amorphous In-Ga-Zn-O (In:Ga:Zn = 1:3:6), O atom (bonded to 4 Zn; 2.66 Å from the defect) at interstitial H (charge -1; as H on metal; nearest metals Zn at 1.7 Å, Ga at 1.7 Å, Zn at 2.5 Å, Zn at 2.9 Å and Zn at 3.1 Å) by DFT (r2SCAN) (remark: not checked against measurements; a learned potential made the glass; usually not the lowest form at this charge; without the cell's charged background, about 0.2 eV higher per unit of positive charge; with the core hole its sign may differ) -> initial-state O 1s binding-energy shift (relative to its element's mean in the defect-free film) -0.12 eV, initial-state O 1s binding-energy shift (relative to the same atom without the defect) -0.12 eV
amorphous indium-gallium oxide (1:2 In:Ga), O atom (bonded to 2 In and 1 Ga; 2.76 Å from the defect) at interstitial H (charge -1; as H on metal; nearest metals In at 1.8 Å, Ga at 1.9 Å, Ga at 2.6 Å, In at 2.7 Å and Ga at 3.2 Å) by DFT (r2SCAN) (remark: not checked against measurements; a learned potential made the glass; usually not the lowest form at this charge; without the cell's charged background, about 0.2 eV higher per unit of positive charge; with the core hole its sign may differ) -> initial-state O 1s binding-energy shift (relative to its element's mean in the defect-free film) -0.16 eV, initial-state O 1s binding-energy shift (relative to the same atom without the defect) 0.01 eV